DFT results

With PET-MAD-S 1.6 (machine-learned potential), we obtain for the (110) surface plane of half-Heusler TiRhSb (d_slab = 8.6 Å) a specific surface energy of 1.8 J m-2.
Calculations on a neutral vacant platinum site (VPt) (next to 1 Ni, 8 Pt and 3 Zn) in Pt6NiZn2 in Fmmm, orthorhombic (27-atom simulation cell, with respect to the elemental phases) with GGA-PBEsol yield an energy of formation of 1.5 eV.
With HSE, we obtain for the (11-20) surface plane of RbScGeCl6 in P312, trigonal (d_slab = 10.0 Å) an electron affinity χ of 3.0 eV.
With HSE, we obtain for the (100) surface plane of Sr2Zn3As2O2 in I4/mmm, tetragonal (d_slab = 6.1 Å) a VBM depth below vacuum of 4.2 eV.
With N12, we obtain for the (100) surface plane of Ta2Mo in C2/m, monoclinic (d_slab = 12.0 Å) a theoretical energy band gap of 0.0 eV.
With r²SCAN, we obtain for Zr substituting for Hf in ScHfCoZn in P4mm (25% Zr) a density of states N(E) averaged over approximately EF ± 0.4 eV of 0.550 states/eV per atom and a spin polarization around the Fermi energy of 15.42 %.
With r²SCAN-L, we obtain for SrAu2SnS4 in I222 (remark: doubtful: it includes the strain energy of another functional's geometry) an E_f of -0.8 eV per atom.
Calculations on the (101) surface plane of Hf4NiSi in P4/mcc, tetragonal (d_slab = 4.0 Å) with r²SCAN yield a mean NN distance of 2.604 Å, a film thickness (nucleus to nucleus) of 2.744 Å and a shortest interatomic distance of 2.394 Å.